Calculated properties

HSE06 ΔSCF on r²SCAN+rVV10 geometries run on clean monoclinic HfO2(-111) surface, surface Hf atom (bonded to 6 O, and to Cl of the adsorbate; 1.3 Å below the adsorbate-free surface's top heavy atom; one of 4 alike) beside reacted SiMeCl3 (split into CH3Cl2Si (on Hf and O) and Cl (on Hf)), surface coverage 0.76 nm⁻² (remark: its lab check passed, but had no case like this; other products may be lower; less sure for a transition metal in a compound) finished: Hf 4f7/2 binding energy shift relative to the substrate peak = 0.15 eV